Computed values

formula; symmetry; functional; bulk modulus [GPa]
HfNbGa2; Amm2, No. 38; r2SCAN; 149